crystal & space group & case & method & rhodium Bader net charge in the minimum-energy state [e] & magnetic moment of Rh in the lowest-energy state [μB] & defect relaxation volume in the ground state [Å³] & shortest Rh–N interatomic distance in the most stable configuration [angstrom] & shortest Rh–Al interatomic distance in the most stable configuration [angstrom] & shortest Rh–Ti interatomic distance in the most stable configuration [angstrom] \\
\hline
TiAlN$_{2}$ & I4$_{1}$/amd, No. 141 & Rh hopping between interstitial positions, an ordered alloy & r²SCAN & -0.77 & 0 & 26.1 & 1.95 & 2.15 & 2.36 \\